Simulation summary

Crystal; Space group; Case; Functional; Calculated bandgap [eV]; experiment
Cu2MoBr6; R-3; -; PBEsol+DMFT; 0.0; -
Cd2Au3Si; R-3m; on the lattice of Cd2Ni3Si; DFT-PBEsol; 0.0; -
Mg6Ga3Si2Ge; C2; -2.4% biaxial strain in the (001) plane; r2SCAN+SOC; 0.0; -
Mo3N; P6_322; -; BEEF-vdW; 0.0; -
rock-salt TlCl; Fm-3m; -; PBE0; 3.6; TlCl (cubic, Pm-3m): band gap = 3.2 eV
Al4BNPAs3; Cm; -; LC-ωPBE; 5.0; -
Zr2PtAl3; P3m1; on the lattice of Ti2PtAl3; DFT-PBEsol; 0.0; -
Li3AgAu2At6; P31m; -; HISS+SOC; 0.8; -
AcHgO6I; P312; +3% biaxial strain in the (10-10) plane, other dimensions held; DFT-PBEsol; 1.3; -
cobalt(III) bromide (CoBr3); C2/m; on the lattice of RhBr3; PBE0; 3.1; -
B2CO; I-42d; at 10 GPa; DD-RSH-CAM; 5.1; -
Al5P2AsBi2; I-4m2; on the lattice of Al5P2AsSb2; DFT-r2SCAN; 0.6; -